First-principles data

Compound & Space group & Theory & Result \\
\hline
Nb2 Si1 Te4 & #14 & r2SCAN+rVV10 & energy of formation -0.56 eV per atom \\
Bi1 In1 Sn1 & #194 & r2SCAN+rVV10 & density 8.53 g/cm³; energy above competing phases 107 meV/atom; cohesive energy 2.81 eV/atom; states at Fermi level 0.44 per eV per atom \\